Q: What does rSCAN give for Co in Fm-3m (remark: doubtful: it includes the strain energy of another functional's geometry)?
A: The energy relative to the Pm-3n structure is -86.42 meV/atom.